{"compound": "Na2Zn2Si2O7", "space_group": "No. 40", "method": "r2SCANh", "calculated band gap [eV]": 5.02}
{"compound": "BaLaCuS3", "space_group": "Pnma", "method": "hybrid DFT (HSE06)", "lattice thermal conductivity in its best direction at 300 K by the Boltzmann equation in HSE06 [W/(m K)]": 2.28}
{"compound": "RaSiO3", "space_group": "No. 221", "method": "DFT (r2SCAN)", "hole mass in the lightest direction [mₑ]": 1.23, "hole mass in the heaviest direction [mₑ]": 1.23, "distance from the holes' edge to the other spin's [eV]": 0.00, "holes' distance to the next band at their edge [eV]": 0.00}
{"compound": "BeB2C2", "space_group": "Pmmn", "method": "r2SCAN+rVV10", "net moment [μB/atom]": 0.00}